Simulation summary

* AgBaLiGeS₄ (space group I4̄, #82): DFT-r2SCAN r.m.s. amplitude of thermal vibration of Ge along the c-axis at T = 298 K 0.099 Å, u_rms of Ge perpendicular to c at 298 K 0.091 Å, r.m.s. amplitude of thermal vibration of S along the c-axis at T = 298 K 0.117 Å, u_rms of S perpendicular to c at 298 K 0.104 Å